hafnon (HfO₄Si), boron–silicon defect pair (BSi–SiHf), charge -2, Cs symmetry, local vibrational mode: the highest of 3, in a phonon gap / PBEsol at r2SCAN's lattice (remark: its lab check passed, but had no case like this) / harmonic frequency ω 813 cm-1
amorphous In-Ga-Zn oxide (In:Ga:Zn = 3:2:1), Zn atom (bonded to 5 O at 2.00 to 2.12 Å), defect-free, quenched sample 4 / HSE06 on r2SCAN geometries (remark: such values missed their lab check; a learned potential made the glass; the sign means little, as η is near 1) / C_Q(⁶⁷Zn) 14.0 MHz